DFT results

* B6N5As (No. 189): GFN1-xTB (tight binding) mean electron mass 0.33 electron masses
* monoclinic AgSbS2 (No. 15), uniaxial strain ε = -1.5% along [001]: PBE mean electron mass 0.59 electron masses
* O3-LiCoO2, -1.5% equibiaxial strain in (11-20): GLLB-SC mean electron mass 1.78 electron masses
* KMgLaTeO6 (No. 216): PBE mean electron mass 0.39 electron masses
* Sc2GeSiO7 (Cm), on the lattice of In2GeSiO7: r²SCAN mean electron mass 2.20 electron masses
* BaHgGeSe4 (Ama2), +1.8% shear strain between [001] and [010]: PBE mean electron mass 0.50 electron masses
* NaP2BiSe6 (No. 4), -1% equibiaxial strain in (001): PBE (remark: doubtful: the k-points may have missed a band edge, or a crossing of bands) mean electron mass 0.90 electron masses
* CuTaS3 (copper tantalum sulfide) (No. 62), uniaxial strain ε = -0.75% along [001]: PBEsol mean electron mass 0.79 electron masses
* CsAuF2 (cesium gold fluoride) (No. 166): PW91 mean electron mass 0.54 electron masses
* CsKHCl (No. 99): PBEsol mean electron mass 0.84 electron masses
* delafossite ScAgO2 (R-3m): r²SCAN mean electron mass 0.59 electron masses
* BaCaHf2O6 (P4/mmm): PBEsol mean electron mass 0.48 electron masses
* Li4PbO4 (lithium lead oxide) (No. 63): vdW-DF-cx mean electron mass 0.47 electron masses
* BaPbHf2O6 (barium lead hafnium oxide) (No. 123), -1% equibiaxial strain in (001): PBE mean electron mass 0.74 electron masses
* Ga2Al3P4As (R3m): revTPSS mean electron mass 0.33 electron masses
* InGa2AlO6 (indium gallium aluminum oxide) (No. 146), (0001) plane strained biaxially by +1%, remaining dimensions unchanged: PBE mean electron mass 0.22 electron masses